Relaxed structures from a DFT study of an O vacancy near the interface of amorphous Al2O3 on β-Ga2O3(-201)

They can include metastable forms and reference structures, such as a clean host or a free molecule. Learned potentials proposed many of the starting structures, and made any amorphous part.

A periodic cell (Al48Ga60O161, charge +2), relaxed in r2SCAN:
269
Lattice="10.5862 0 0 0.3246 10.5813 0 0 0 25.3893" pbc="T T T"
Al 0.483 9.882 0.012
Ga 5.987 8.627 0.056
Ga 3.705 6.628 0.219
Ga 9.904 2.207 0.348
Ga 7.852 0.097 0.42
Ga 1.743 4.219 0.364
O 3.421 4.824 0.798
O 5.475 6.907 0.754
O 1.041 2.64 0.993
O 0.451 5.488 1.023
O 7.619 9.017 0.975
O 8.422 6.096 1.144
O 4.787 9.923 1.076
O 9.608 0.43 1.159
O 6.213 3.992 1.187
O 6.683 1.396 1.271
O 3.889 1.868 1.257
O 2.627 7.671 1.259
O 10.508 8.459 1.287
O 1.866 10.399 1.296
O 8.784 3.343 1.354
Ga 6.458 5.86 2.027
Ga 4.348 3.74 2.103
Ga 2.095 1.584 2.218
Ga 1.059 7.156 2.23
Ga 8.706 7.992 2.167
Ga 3.227 9.249 2.164
Ga 5.077 0.766 2.447
Ga 7.282 2.87 2.527
Ga 9.383 4.922 2.464
Ga 10.863 10.086 2.617
O 4.946 5.293 3.134
O 7.135 7.335 3.14
O 2.767 3.192 3.158
O 9.912 6.689 3.242
O 3.33 0.351 3.3
O 5.516 2.499 3.348
O 7.685 4.612 3.36
O 2.087 6.012 3.419
O 4.305 8.162 3.405
O 1.506 8.81 3.397
O 9.27 9.422 3.429
O 0.643 1.065 3.459
O 10.534 3.895 3.527
O 6.48 10.222 3.501
O 8.353 1.736 3.602
Ga 3.792 6.48 3.969
Ga 6.002 8.507 4.018
Ga 1.662 4.344 4.064
Ga 7.815 0.071 4.162
Ga 10.033 2.242 4.16
Ga 9.763 6.88 5.118
Ga 3.199 0.513 5.159
Ga 5.385 2.643 5.211
Ga 7.572 4.768 5.215
Ga 1.389 8.95 5.242
O 4.901 0.951 5.721
O 9.281 5.203 5.72
O 0.855 7.277 5.74
O 7.086 3.079 5.753
O 3.072 9.426 5.757
O 1.498 4.485 5.932
O 6.417 5.961 5.948
O 3.67 6.603 5.874
O 8.615 8.055 5.938
O 5.866 8.704 5.901
O 7.695 0.258 5.999
O 2.071 1.713 5.968
O 9.887 2.392 6.003
O 4.233 3.841 5.951
O 10.801 10.169 5.972
Ga 4.86 5.386 6.949
Ga 0.513 1.134 6.988
Ga 8.115 2.03 7.017
Ga 2.685 3.254 6.976
Ga 10.301 4.147 6.99
Ga 1.905 6.237 6.957
Ga 7.06 7.491 6.957
Ga 4.103 8.354 6.951
Ga 9.242 9.587 6.979
Ga 6.26 10.484 6.978
O 9.327 0.782 8.005
O 6.554 1.451 8.019
O 0.932 2.91 8.008
O 8.744 3.575 8.024
O 3.11 5.029 7.995
O 0.359 5.663 8.019
O 5.28 7.128 7.987
O 2.531 7.78 7.975
O 7.465 9.234 7.987
O 4.72 9.896 7.996
O 1.542 0.074 8.232
O 3.723 2.207 8.23
O 5.895 4.334 8.231
O 8.088 6.434 8.222
O 10.27 8.535 8.228
Ga 3.241 0.518 8.769
Ga 5.409 2.657 8.798
Ga 7.586 4.769 8.804
Ga 9.783 6.857 8.791
Ga 1.384 8.968 8.777
Ga 5.17 7.272 9.849
Ga 7.345 9.384 9.84
Ga 9.204 0.926 9.853
Ga 0.806 3.067 9.861
Ga 2.985 5.181 9.852
O 0.302 1.392 10.431
O 6.856 7.714 10.435
O 9.025 9.837 10.432
O 2.494 3.512 10.455
O 4.664 5.613 10.472
O 5.864 0.012 10.613
O 3.104 0.679 10.639
O 4.001 8.46 10.635
O 1.238 9.116 10.643
O 8.064 2.128 10.655
O 5.299 2.808 10.676
O 10.245 4.256 10.672
O 7.492 4.909 10.68
O 1.842 6.354 10.705
O 9.665 7.007 10.667
Ga 1.334 0.331 11.639
Ga 6.494 1.544 11.629
Ga 4.635 10.01 11.614
Ga 3.521 2.439 11.68
Ga 8.694 3.669 11.664
Ga 5.723 4.549 11.703
Ga 0.267 5.793 11.696
Ga 7.896 6.656 11.693
Ga 2.448 7.914 11.669
Ga 10.075 8.77 11.655
O 4.718 1.183 12.687
O 1.965 1.87 12.704
O 6.963 3.315 12.735
O 6.335 6.091 12.703
O 8.528 8.189 12.689
O 2.839 9.666 12.662
O 10.689 10.318 12.666
O 4.166 3.97 12.759
O 9.132 5.443 12.791
O 0.667 7.57 12.785
O 7.503 0.491 12.879
O 9.732 2.628 12.918
O 5.661 8.949 12.859
O 1.299 4.744 12.955
O 3.449 6.904 13.011
Ga 9.207 0.943 13.388
Ga 2.989 5.202 13.442
Ga 7.359 9.379 13.405
Ga 0.819 3.067 13.519
Ga 5.181 7.288 13.477
Al 2.697 9.859 14.411
Al 4.622 1.202 14.461
Al 6.95 3.387 14.511
Al 9.144 5.514 14.587
Al 0.504 7.754 14.566
O 4.367 10.185 14.94
O 6.206 1.819 14.995
O 1.205 0.417 15.136
O 8.566 3.901 15.101
O 0.195 6.051 15.143
O 2.088 8.365 15.14
O 8.986 1.086 15.245
O 5.811 4.597 15.205
O 3.483 2.344 15.27
O 5.323 7.361 15.331
O 7.213 9.493 15.261
O 0.784 3.247 15.424
O 3.018 5.063 15.366
O 8.054 6.658 15.411
O 9.936 8.867 15.359
Al 4.289 3.861 15.775
Al 1.806 1.851 16.022
Al 7.181 0.712 16.143
Al 6.474 6.151 16.098
Al 5.501 9.053 16.133
Al 10.423 10.461 16.178
Al 1.478 5.34 16.267
Al 9.33 2.801 16.413
Al 8.458 8.346 16.396
Al 2.299 8.427 16.933
O 5.575 0.106 17.03
O 7.691 2.336 17.102
O 10.584 1.527 17.18
O 8.647 10.232 17.235
O 1.55 6.864 17.288
O 6.73 7.935 17.296
O 3.91 9.081 17.258
O 0.993 9.577 17.422
O 2.554 1.13 17.535
O 4.724 3.592 17.488
O 7.014 5.087 17.534
O 9.611 4.301 17.633
O 9.42 7.282 17.616
O 1.903 4.261 17.786
Al 4.027 0.153 17.895
Al 8.555 5.81 18.113
Al 6.494 3.368 18.199
Al 1.011 0.533 18.293
Al 3.508 4.111 18.656
Al 0.373 4.175 18.734
Al 0.369 7.504 18.677
Al 7.709 0.421 18.839
O 6.444 1.706 19.072
Al 6.7 8.056 19.087
O 3.947 5.568 19.504
O 10.745 5.782 19.52
O 7.736 6.597 19.565
O 2.088 7.983 19.561
O 4.264 0.386 19.659
O 4.971 8.2 19.692
O 7.539 9.474 19.685
O 1.122 0.205 19.946
O 9.064 0.669 19.888
O 0.506 2.859 19.861
O 3.413 2.891 19.945
O 10.302 8.602 19.912
O 5.846 3.843 20.047
Al 3.53 7.159 20.087
Al 5.107 2.032 20.199
Al 4.426 9.605 20.733
Al 1.223 9.135 20.838
Al 10.465 1.248 20.902
Al 1.941 2.974 20.894
Al 9.042 9.55 20.871
Al 5.088 5.226 21.014
Al 0.343 5.766 21.292
Al 8.059 6.428 21.299
O 1.702 4.616 21.626
O 4.08 6.723 21.736
O 2.928 9.358 21.723
O 9.262 5.149 21.773
O 6.417 6.184 21.842
O 5.487 1.595 21.914
O 8.661 7.964 21.888
O 10.587 10.207 21.906
O 1.55 1.743 21.996
O 0.932 7.266 21.965
O 5.552 9.299 22.035
O 9.474 2.166 22.218
O 8.138 10.504 22.29
O 4.393 4.226 22.421
Al 6.157 0.061 22.702
Al 5.501 7.567 22.74
Al 8.903 3.689 22.896
Al 5.593 3.045 22.963
Al 2.791 4.762 23.051
Al 9.258 0.598 23.22
O 7.184 3.667 23.466
Al 3.129 9.371 23.528
Al 8.644 8.221 23.648
Al 1.765 1.694 23.717
Al 1.027 7.315 23.703
O 6.925 7.859 23.916
O 3.086 0.49 24.088
O 2.209 3.401 24.07
O 2.293 6.091 24.144
O 4.303 8.112 24.12
O 9.905 6.985 24.198
O 1.551 8.908 24.228
O 0.246 0.989 24.348
O 9.776 4.11 24.381
O 9.423 9.671 24.374
O 6.198 10.455 24.449
O 5.291 2.367 24.52
O 8.266 1.621 24.656
Al 4.494 0.871 25.2
Al 6.885 2.819 25.253
Al 9.621 5.62 25.283

A periodic cell (Al48Ga60O161, charge +2), relaxed in r2SCAN:
269
Lattice="10.5862 0 0 0.3246 10.5813 0 0 0 25.3893" pbc="T T T"
Al 0.442 9.892 0.016
Ga 5.962 8.647 0.108
Ga 3.662 6.641 0.206
Ga 7.809 0.118 0.415
Ga 9.862 2.223 0.357
Ga 1.675 4.217 0.441
O 3.366 4.84 0.802
O 5.433 6.921 0.773
O 7.592 9.045 1.018
O 0.982 2.64 1.063
O 0.389 5.499 1.063
O 4.758 9.934 1.092
O 9.569 0.439 1.168
O 3.872 1.892 1.235
O 6.193 3.999 1.152
O 8.38 6.118 1.157
O 6.637 1.414 1.251
O 2.6 7.68 1.269
O 10.477 8.469 1.293
O 1.834 10.405 1.302
O 8.805 3.362 1.409
Ga 6.446 5.869 2.015
Ga 4.329 3.748 2.077
Ga 2.071 1.583 2.228
Ga 1.032 7.169 2.233
Ga 8.681 8.004 2.179
Ga 3.205 9.258 2.156
Ga 5.061 0.776 2.418
Ga 7.262 2.881 2.478
Ga 9.375 4.93 2.47
Ga 10.836 10.095 2.619
O 4.929 5.293 3.122
O 2.754 3.198 3.155
O 7.111 7.343 3.154
O 3.311 0.368 3.295
O 5.5 2.509 3.332
O 9.891 6.701 3.253
O 7.66 4.623 3.354
O 2.065 6.022 3.428
O 4.278 8.177 3.418
O 1.484 8.817 3.399
O 9.253 9.429 3.449
O 0.621 1.062 3.481
O 6.449 10.243 3.512
O 8.317 1.754 3.604
O 10.516 3.918 3.569
Ga 3.779 6.483 3.951
Ga 5.98 8.521 4.011
Ga 10.004 2.252 4.144
Ga 1.654 4.347 4.064
Ga 7.791 0.086 4.152
Ga 3.201 0.512 5.15
Ga 9.76 6.877 5.121
Ga 5.385 2.642 5.188
Ga 7.566 4.765 5.199
Ga 1.388 8.947 5.236
O 4.895 0.958 5.732
O 9.267 5.208 5.737
O 7.075 3.084 5.765
O 0.849 7.279 5.753
O 3.067 9.431 5.766
O 1.5 4.483 5.937
O 3.669 6.6 5.87
O 5.864 8.706 5.904
O 7.692 0.258 5.999
O 2.075 1.708 5.97
O 9.881 2.388 6
O 4.236 3.834 5.95
O 6.418 5.957 5.952
O 8.618 8.051 5.95
O 10.805 10.161 5.982
Ga 4.861 5.381 6.935
Ga 1.91 6.232 6.949
Ga 7.06 7.489 6.948
Ga 4.106 8.35 6.943
Ga 0.515 1.13 6.973
Ga 8.115 2.026 7.008
Ga 2.69 3.247 6.965
Ga 10.302 4.141 6.98
Ga 9.243 9.586 6.971
Ga 6.261 10.483 6.973
O 9.331 0.777 8.001
O 6.559 1.442 8.027
O 0.937 2.901 8.002
O 8.749 3.566 8.028
O 3.116 5.021 7.992
O 0.366 5.654 8.019
O 5.285 7.124 7.985
O 2.54 7.771 7.978
O 7.47 9.232 7.99
O 4.728 9.888 8.003
O 1.541 0.077 8.241
O 3.719 2.207 8.239
O 5.89 4.336 8.236
O 8.086 6.439 8.228
O 10.27 8.541 8.239
Ga 3.246 0.511 8.759
Ga 5.411 2.653 8.783
Ga 7.589 4.766 8.781
Ga 9.789 6.853 8.771
Ga 1.392 8.963 8.763
Ga 9.227 0.914 9.839
Ga 0.827 3.047 9.846
Ga 3.002 5.162 9.841
Ga 5.189 7.26 9.84
Ga 7.37 9.369 9.836
O 0.319 1.379 10.444
O 6.87 7.705 10.444
O 9.045 9.834 10.447
O 2.506 3.5 10.467
O 4.675 5.606 10.477
O 3.131 0.657 10.641
O 8.079 2.107 10.648
O 4.029 8.442 10.649
O 1.271 9.101 10.641
O 6.221 10.568 10.641
O 5.305 2.792 10.67
O 10.268 4.24 10.657
O 7.507 4.899 10.665
O 1.871 6.337 10.704
O 9.69 6.998 10.654
Ga 1.373 0.299 11.622
Ga 6.516 1.531 11.624
Ga 8.708 3.659 11.625
Ga 10.107 8.748 11.638
Ga 4.663 9.986 11.622
Ga 3.548 2.42 11.671
Ga 5.732 4.538 11.683
Ga 0.29 5.776 11.668
Ga 7.918 6.64 11.681
Ga 2.481 7.891 11.668
O 4.747 1.173 12.693
O 2.002 1.833 12.71
O 6.961 3.297 12.702
O 6.364 6.061 12.708
O 8.56 8.174 12.678
O 2.875 9.647 12.68
O 10.738 10.284 12.673
O 4.188 3.955 12.779
O 9.163 5.44 12.768
O 0.71 7.545 12.77
O 7.536 0.489 12.91
O 9.74 2.615 12.876
O 1.315 4.728 12.941
O 5.682 8.927 12.887
O 3.479 6.887 13.029
Ga 9.258 0.924 13.346
Ga 2.998 5.187 13.442
Ga 7.389 9.358 13.386
Ga 0.835 3.041 13.453
Ga 5.219 7.253 13.499
Al 2.745 9.84 14.429
Al 4.66 1.206 14.461
Al 6.944 3.393 14.462
Al 0.568 7.704 14.541
Al 9.167 5.521 14.56
O 6.255 1.803 14.992
O 8.566 3.898 15.01
O 4.41 10.196 14.967
O 0.23 6.022 15.14
O 1.245 0.383 15.198
O 9.167 1.075 15.238
O 2.124 8.347 15.161
O 3.531 2.362 15.286
O 0.73 3.122 15.345
O 5.859 4.58 15.273
O 9.971 8.794 15.312
O 7.266 9.481 15.256
O 2.997 5.062 15.379
O 8.083 6.665 15.375
O 5.369 7.332 15.352
Al 4.292 3.903 15.797
Al 1.879 1.843 16.018
Al 7.252 0.647 16.096
Al 5.548 9.025 16.143
Al 10.47 10.326 16.102
Al 9.435 2.809 16.201
Al 6.569 6.165 16.184
Al 1.478 5.381 16.334
Al 8.499 8.279 16.385
O 7.816 2.261 16.988
Al 2.334 8.425 16.961
O 5.675 0.088 17.064
O 8.75 10.237 17.197
O 1.574 6.874 17.322
O 6.756 7.903 17.293
O 3.956 9.073 17.26
O 0.232 1.825 17.392
O 1.023 9.622 17.394
O 2.651 1.095 17.527
O 4.8 3.653 17.511
O 9.746 4.253 17.467
O 7.205 5.038 17.587
O 9.44 7.292 17.601
O 1.969 4.179 17.739
Al 4.115 0.133 17.917
Al 6.637 3.315 17.858
Al 1.121 0.506 18.315
Al 0.425 3.443 18.339
Al 8.822 5.767 18.326
Al 3.541 4.128 18.683
Al 0.347 7.49 18.722
Al 7.738 0.489 18.814
O 6.484 1.944 19.049
Al 6.727 8.068 19.101
O 10.45 5.846 19.464
O 4.053 5.532 19.581
O 7.72 6.624 19.605
O 2.091 7.94 19.565
O 7.544 9.541 19.636
O 4.355 0.401 19.658
O 4.984 8.241 19.677
O 9.078 0.729 19.874
O 0.52 2.816 19.922
O 3.425 2.901 19.939
O 10.303 8.666 19.891
O 1.158 0.182 19.962
Al 3.58 7.163 20.082
Al 5.146 2.059 20.285
Al 4.449 9.638 20.766
Al 10.492 1.256 20.928
Al 1.958 3.017 20.925
O 5.772 3.694 20.923
Al 1.22 9.116 20.861
Al 9.034 9.585 20.872
Al 0.254 5.753 21.203
Al 4.988 5.267 21.294
Al 8.008 6.448 21.346
O 1.639 4.646 21.626
O 2.927 9.379 21.731
O 9.205 5.162 21.798
O 4.055 6.818 21.755
O 6.384 6.241 21.945
O 0.863 7.265 21.919
O 8.625 8.004 21.891
O 10.576 10.227 21.906
O 5.377 1.453 21.954
O 1.577 1.759 22.009
O 5.564 9.278 22.057
O 9.482 2.183 22.235
O 8.122 10.539 22.281
Al 6.143 0.046 22.741
O 4.244 4.365 22.711
Al 5.581 3.11 22.764
Al 5.477 7.607 22.8
Al 8.871 3.703 22.909
Al 9.231 0.625 23.229
Al 2.613 4.756 23.157
O 7.162 3.682 23.473
Al 3.089 9.377 23.543
Al 1.726 1.688 23.736
Al 0.951 7.335 23.664
Al 8.605 8.244 23.657
O 6.9 7.898 23.968
O 3.044 0.489 24.112
O 2.035 3.399 24.137
O 2.175 6.129 24.182
O 9.848 7.003 24.201
O 4.257 8.123 24.152
O 1.494 8.92 24.208
O 0.21 0.991 24.363
O 5.252 2.379 24.396
O 9.73 4.124 24.407
O 9.382 9.692 24.379
O 6.19 10.458 24.488
O 8.238 1.645 24.663
Al 6.796 2.852 25.148
Al 4.48 0.927 25.156
Al 9.573 5.639 25.29

A periodic cell (Al48Ga60O161), relaxed in r2SCAN:
269
Lattice="10.5862 0 0 0.3246 10.5813 0 0 0 25.3893" pbc="T T T"
Al 0.45 9.898 0.023
Ga 5.96 8.649 0.097
Ga 3.673 6.628 0.226
Ga 7.809 0.119 0.404
Ga 9.866 2.207 0.36
Ga 1.682 4.205 0.468
O 5.445 6.915 0.747
O 3.379 4.827 0.79
O 0.402 5.496 1.044
O 7.603 9.038 0.985
O 0.981 2.624 1.054
O 6.196 4.003 1.143
O 8.39 6.117 1.134
O 4.764 9.936 1.071
O 9.571 0.436 1.155
O 6.646 1.419 1.227
O 3.88 1.891 1.224
O 2.598 7.686 1.249
O 10.487 8.472 1.274
O 1.837 10.408 1.292
O 8.784 3.37 1.351
Ga 6.449 5.866 2.012
Ga 4.338 3.742 2.081
Ga 2.075 1.578 2.231
Ga 1.038 7.175 2.24
Ga 8.684 8.005 2.17
Ga 3.209 9.256 2.156
Ga 5.06 0.774 2.421
Ga 7.264 2.882 2.478
Ga 9.372 4.935 2.463
Ga 10.838 10.094 2.624
O 2.748 3.201 3.127
O 4.931 5.295 3.104
O 7.113 7.344 3.125
O 9.894 6.703 3.235
O 3.312 0.363 3.283
O 5.503 2.506 3.319
O 7.664 4.62 3.337
O 2.076 6.013 3.402
O 4.287 8.167 3.39
O 1.489 8.814 3.388
O 9.25 9.43 3.424
O 0.621 1.062 3.467
O 10.521 3.906 3.53
O 6.46 10.231 3.481
O 8.331 1.745 3.57
Ga 3.784 6.479 3.962
Ga 5.984 8.514 4.013
Ga 1.654 4.346 4.067
Ga 7.792 0.084 4.152
Ga 10.008 2.251 4.152
Ga 9.755 6.875 5.119
Ga 3.196 0.511 5.152
Ga 5.381 2.641 5.189
Ga 7.564 4.763 5.198
Ga 1.385 8.943 5.238
O 4.9 0.948 5.708
O 7.081 3.074 5.741
O 9.272 5.196 5.714
O 0.852 7.268 5.732
O 3.071 9.421 5.744
O 4.225 3.837 5.929
O 1.491 4.481 5.929
O 6.41 5.959 5.93
O 3.665 6.6 5.864
O 8.609 8.053 5.931
O 5.86 8.705 5.894
O 7.689 0.257 5.989
O 2.065 1.711 5.953
O 9.875 2.386 5.995
O 10.796 10.162 5.963
Ga 4.857 5.378 6.933
Ga 7.057 7.485 6.945
Ga 4.102 8.348 6.947
Ga 0.51 1.127 6.975
Ga 8.109 2.025 7.012
Ga 2.684 3.247 6.964
Ga 10.295 4.14 6.988
Ga 1.903 6.229 6.955
Ga 9.239 9.581 6.969
Ga 6.256 10.48 6.974
O 9.327 0.769 7.996
O 6.552 1.441 8.016
O 0.931 2.897 8
O 8.742 3.564 8.024
O 3.113 5.016 7.986
O 0.359 5.653 8.017
O 5.285 7.118 7.978
O 2.533 7.77 7.969
O 7.467 9.225 7.981
O 4.719 9.888 7.991
O 1.536 0.071 8.231
O 3.716 2.203 8.23
O 5.888 4.332 8.228
O 8.082 6.432 8.222
O 10.264 8.532 8.232
Ga 3.24 0.509 8.765
Ga 5.406 2.65 8.792
Ga 7.584 4.762 8.797
Ga 9.783 6.847 8.789
Ga 1.385 8.959 8.77
Ga 9.217 0.904 9.839
Ga 2.993 5.159 9.842
Ga 5.182 7.249 9.838
Ga 7.358 9.359 9.831
Ga 0.816 3.048 9.852
O 0.307 1.376 10.45
O 2.497 3.497 10.481
O 4.667 5.598 10.493
O 6.862 7.697 10.458
O 9.031 9.823 10.454
O 3.114 0.661 10.647
O 4.015 8.437 10.637
O 1.254 9.097 10.647
O 6.202 10.566 10.622
O 8.072 2.1 10.654
O 5.301 2.792 10.682
O 10.256 4.236 10.678
O 7.499 4.896 10.685
O 1.855 6.324 10.723
O 9.674 6.99 10.676
Ga 1.354 0.302 11.633
Ga 6.501 1.52 11.611
Ga 8.702 3.644 11.639
Ga 4.647 9.982 11.603
Ga 3.533 2.414 11.685
Ga 5.731 4.53 11.701
Ga 0.275 5.768 11.694
Ga 7.91 6.632 11.702
Ga 2.466 7.888 11.658
Ga 10.093 8.74 11.65
O 4.738 1.165 12.699
O 1.986 1.829 12.735
O 6.974 3.293 12.726
O 6.359 6.056 12.738
O 8.553 8.161 12.713
O 2.87 9.641 12.67
O 10.721 10.276 12.681
O 4.189 3.937 12.806
O 9.15 5.427 12.812
O 0.688 7.544 12.794
O 7.5 0.481 12.901
O 9.723 2.61 12.919
O 5.66 8.931 12.882
O 1.289 4.722 12.987
O 3.455 6.89 13.03
Ga 9.226 0.907 13.345
Ga 2.99 5.181 13.422
Ga 7.368 9.353 13.379
Ga 0.82 3.029 13.501
Ga 5.194 7.259 13.478
Al 2.75 9.826 14.408
Al 4.652 1.2 14.46
Al 6.98 3.375 14.478
Al 9.179 5.494 14.597
Al 0.544 7.733 14.558
O 6.239 1.812 15.024
O 4.412 10.185 14.973
O 8.584 3.878 15.114
O 2.135 8.333 15.15
O 1.254 0.35 15.17
O 9.048 1.03 15.216
O 5.854 4.564 15.249
O 0.228 6.038 15.18
O 3.504 2.33 15.295
O 5.347 7.347 15.349
O 7.245 9.474 15.259
O 0.72 3.141 15.437
O 3.02 5.058 15.385
O 8.093 6.633 15.445
O 9.985 8.825 15.38
Al 4.289 3.868 15.757
Al 1.834 1.803 16.023
Al 7.274 0.631 16.067
Al 6.505 6.153 16.11
Al 5.545 9.044 16.139
Al 10.476 10.419 16.177
Al 9.474 2.759 16.33
Al 1.523 5.399 16.308
Al 8.508 8.319 16.413
Al 2.352 8.432 16.931
O 5.66 0.101 17.076
O 7.815 2.215 17.061
O 10.627 1.468 17.19
O 8.704 10.192 17.221
O 1.605 6.884 17.326
O 6.764 7.911 17.304
O 3.96 9.084 17.268
O 2.595 1.11 17.548
O 4.762 3.611 17.492
O 7.066 5.03 17.548
O 1.034 9.537 17.454
O 9.647 4.281 17.634
O 9.455 7.266 17.643
Al 6.584 3.272 17.842
O 1.938 4.297 17.809
Al 4.085 0.156 17.908
Al 8.599 5.792 18.156
Al 1.054 0.504 18.306
Al 3.536 4.14 18.67
Al 0.396 4.187 18.746
Al 0.404 7.539 18.693
Al 7.719 0.507 18.784
O 6.449 1.945 19.069
Al 6.719 8.093 19.094
O 10.749 5.795 19.527
O 4.076 5.532 19.585
O 7.728 6.611 19.577
O 2.114 7.962 19.602
O 7.542 9.549 19.645
O 4.328 0.413 19.658
O 4.991 8.247 19.677
O 9.061 0.725 19.864
O 0.541 2.875 19.868
O 3.437 2.924 19.949
O 10.312 8.635 19.914
O 1.133 0.212 19.962
Al 3.597 7.165 20.077
Al 5.127 2.068 20.295
Al 4.446 9.647 20.76
Al 10.473 1.278 20.9
Al 1.963 3.012 20.919
O 5.783 3.699 20.938
Al 1.231 9.139 20.873
Al 9.035 9.601 20.859
Al 5.001 5.272 21.297
Al 0.328 5.801 21.306
Al 8.026 6.458 21.324
O 1.671 4.64 21.671
O 2.934 9.413 21.74
O 9.245 5.187 21.767
O 4.072 6.828 21.752
O 6.404 6.255 21.92
O 8.634 8.008 21.881
O 10.574 10.244 21.897
O 5.373 1.461 21.958
O 1.566 1.77 22.005
O 0.901 7.316 21.974
O 5.578 9.287 22.036
O 9.481 2.199 22.208
O 8.127 10.55 22.272
Al 6.15 0.054 22.732
O 4.28 4.387 22.735
Al 5.605 3.119 22.77
Al 5.49 7.62 22.789
Al 8.888 3.717 22.893
Al 9.239 0.633 23.221
Al 2.65 4.747 23.196
O 7.187 3.699 23.467
Al 3.11 9.398 23.548
Al 1.734 1.692 23.735
Al 0.981 7.358 23.718
Al 8.618 8.246 23.652
O 6.912 7.901 23.95
O 3.063 0.51 24.103
O 4.28 8.149 24.135
O 2.061 3.39 24.154
O 2.203 6.139 24.187
O 9.865 7.009 24.197
O 1.519 8.947 24.221
O 0.216 0.997 24.349
O 5.284 2.387 24.394
O 9.761 4.149 24.364
O 9.399 9.694 24.361
O 6.2 10.462 24.472
O 8.253 1.641 24.637
Al 4.503 0.937 25.157
Al 6.827 2.861 25.159
Al 9.587 5.636 25.282
